Simulation summary

We ran RPA@r²SCAN on TaNbNi6 (Cmmm, #65) and found that its energy of mixing from TaNi3 and NbNi3 in the I4/mmm structure is 3.214 meV/atom.